GFN1-xTB (tight binding) gives HfTi3O8 (space group Cmmm) (+1.5% uniaxial strain along [010], other dimensions held) an energy relative to the unstrained cell of 1.692 meV/atom and a uniaxial stress, positive in tension of 3.645 GPa.
r2SCAN+rVV10 predicts that SnMoS4 (space group P-6m2) (under uniaxial strain of +4.5% in the [0001] direction) has an energy relative to the unstrained cell of 3.689 meV/atom and a uniaxial stress, positive in tension of 1.289 GPa.
PBEsol gives Li2HfMoO6 (space group R3) ((0001) plane strained biaxially by +1.6%, remaining dimensions unchanged) an energy relative to the unstrained cell of 4.918 meV/atom and a mean in-plane stress, positive in tension of 4.623 GPa.
Tersoff (force field) predicts that 4H-silicon carbide (ε_biax = +0.8% in the (0001) plane) has an energy relative to the unstrained cell of 2.412 meV/atom and a mean in-plane stress, positive in tension of 4.718 GPa.
rigid-ion Morse (force field) gives SnSi3O8 (space group C2/m) (ε_biax = -2% in the (010) plane) an energy relative to the unstrained cell of 11.36 meV/atom and a mean in-plane stress, positive in tension of -10.25 GPa.
PET-OMat-S (machine-learned potential) predicts that K2PtC2 (space group P-3m1) (ε_biax = +4.5% in the (11-20) plane) has an energy relative to the unstrained cell of 50.23 meV/atom and a mean in-plane stress, positive in tension of 6.500 GPa.
PET-MAD-S 1.6 (machine-learned potential) predicts that InGaSeTe (space group Fmmm) (ε_biax = +1.5% in the (001) plane) has an energy relative to the unstrained cell of 1.968 meV/atom and a mean in-plane stress, positive in tension of 0.711 GPa.
LAK predicts that a sheet of MoSe2 (-1% biaxial strain in its plane) has an energy relative to the unstrained cell of 3.051 meV/atom and a mean in-plane stress, positive in tension of -1.422 N/m.
GFN1-xTB (tight binding) gives zinc-blende InAs (space group F-43m) (+5.4% shear strain between [001] and [110]) an energy relative to the unstrained cell of 4.794 meV/atom and a shear stress of 1.026 GPa.
MS2 predicts that CdHgSSe (space group Pmm2) (ε_biax = +3.6% in the (001) plane) has an energy relative to the unstrained cell of 7.953 meV/atom and a mean in-plane stress, positive in tension of 1.298 GPa.
rigid-ion Morse (force field) predicts that Sc2GeSiO7 (space group Cm) (ε_biax = +3% in the (001) plane) has an energy relative to the unstrained cell of 12.88 meV/atom and a mean in-plane stress, positive in tension of 5.449 GPa.
LAK predicts that NaYbS2 (space group R-3m) (-1% uniaxial strain along [0001]) (remark: 4f levels left out) has an energy relative to the unstrained cell of 0.429 meV/atom and a uniaxial stress, positive in tension of -0.676 GPa.
PET-OMat-S (machine-learned potential) gives GaAlO3 (space group Cm) ((001) plane strained biaxially by +1.5%, remaining dimensions unchanged) an energy relative to the unstrained cell of 5.810 meV/atom and a mean in-plane stress, positive in tension of 5.827 GPa.
PBEsol gives SnGeO4 (space group P2/c) (ε_biax = -3.6% in the (100) plane) an energy relative to the unstrained cell of 28.35 meV/atom and a mean in-plane stress, positive in tension of -12.47 GPa.
LDA predicts that cubic potassium fluorosilicate (ε_biax = +2% in the (001) plane) has an energy relative to the unstrained cell of 1.965 meV/atom and a mean in-plane stress, positive in tension of 1.186 GPa.
PBEsol predicts that TaNb3N4 (space group C2) (shear strain of +2.25% between the [100] and [001] directions) has an energy relative to the unstrained cell of 4.936 meV/atom and a shear stress of 6.620 GPa.